| crystal | symmetry | functional | remark | energy of mixing ΔE_mix (reference states: Ge3Sn3N8 and Ge3Sn3P8, both in space group P-6) [meV per atom] |
|---|---|---|---|---|
| Ge3Sn3P5N3 | P-6 | PET-MAD-S 1.6 (machine-learned potential) | doubtful: the cell and its end members may not have kept one structure | 283.6 |